Task: estimate the PET-OMat-S (machine-learned potential) result for ZrTiSi3 in Cmmm.
Answer: modulus of rigidity (Hill average) 69.87 GPa, modulus of elasticity (Hill average) 173.2 GPa, Voigt-Reuss-Hill Poisson ratio ν_VRH 0.239, polycrystalline P-wave velocity 6.889 km/s, transverse acoustic velocity vT in polycrystalline form 4.032 km/s and θD from the mean sound velocity 515.1 K